Sc3Sb2O2 (space group C2/m) / r²SCAN / density of states at the Fermi energy including spin-orbit interaction: 0.15 per eV per atom
Pd6Pt2Au3 (space group P-1) / r²SCAN / density of states at the Fermi energy including spin-orbit interaction: 1.29 per eV per atom
Pt2PTe2 (space group P63/mmc) / r²SCAN+rVV10 / density of states at the Fermi energy including spin-orbit interaction: 0.50 per eV per atom
Ag3Au2 (space group Immm) / r²SCAN / density of states at the Fermi energy including spin-orbit interaction: 0.25 per eV per atom